| Compound | Theory | Result |
|---|---|---|
| F–Si–Si–H surface dimer under +1% strain | VASP (PBE, half hole) | ΔBE(Si 2p, left atom) 1.05 eV; Si 2p core-level shift of the right atom 0.15 eV |
| Si–Si dimer with HO– on the left atom and –H on the right under +1.5% applied strain | VASP (PBE, half hole) | ΔBE(Si 2p, left atom) 0.90 eV |